Calculated properties

Compound	Symmetry	Theory	Formation energy per atom [eV/atom]
Ag2La2Si3O10	I4/mmm	MACE-MPA-0 (machine-learned potential)	-2.50
PbSnSb2	P-6m2	PET-MAD-S 1.6 (machine-learned potential)	0.17